[PBEsol+DMFT] PdAl2F5 in P4/mmm: maximum dynamically screened moment of a d shell in the paramagnetic state = 1.673 μB, largest instantaneous d-electron local moment = 1.751 μB
[PBEsol] TiCo7 in P-6m2 (remark: doubtful): C13 = 134.9 GPa, C33 = 416.8 GPa, C44 = 93.26 GPa, maximum atom-resolved spin moment = 1.452 μB, Poisson's ratio (Hill) = 0.317, longitudinal wave velocity of the polycrystalline aggregate = 6.340 km/s
[HSE12s] VPtGa in Cmcm, -4.5% uniaxial strain along [010], other dimensions held: calculated bandgap energy = 0.00 eV
[r2SCAN+D3(BJ)] Mo2NbSnS8 in Amm2, under uniaxial strain of -0.8% in the [001] direction: longest center-to-vertex distance in the Sn coordination polyhedron = 2.584 angstrom, mean transverse normal strain = 0.231 %
[MEAM (force field)] A15 V3Co, under uniaxial strain of -1% in the [001] direction: atomic volume = 12.9 Å³/atom
[HSE06+D3] SbCl5 in P6_3/mmc, 1.5 GPa: calculated bandgap energy = 2.92 eV
[MACE-MPA-0 (machine-learned potential)] Ca2Ru3O8 in C2/m (remark: without LO-TO splitting): highest-frequency Γ mode without LO–TO splitting = 625 cm-1
[PBEsol] Ti2CrN3 in I4/mmm: formation energy per atom = -1.50 eV/atom
[MGGAC] CdPb4Te2Se3 in Cm (remark: doubtful): m_h* (harmonic average over directions) = 0.396 m₀
[r²SCAN] Sb2S2Te in I4/mmm: reflectivity at 589 nm = 59.41 %, refractive index n (λ = 589 nm) = 5.052, extinction coefficient κ (λ = 589 nm) = 3.628, refractive index n (λ = 193 nm) = 1.159, extinction coefficient κ (λ = 193 nm) = 1.770
[HSE06] Al2TeO6 in P-31m, +1.5% biaxial strain in the (11-20) plane: calculated direct band gap = 3.524 eV, m_h* (harmonic average over directions) = 0.972 m₀, energy relative to the unstrained structure = 6.190 meV/atom, average in-plane stress (tensile positive) = 7.340 GPa
[PBEsol+DMFT] TaNbIr6 in P-6m2: maximum dynamically screened moment of a d shell in the paramagnetic state = 0.000 μB, largest instantaneous d-electron local moment = 1.701 μB, quasiparticle mass enhancement = 1.004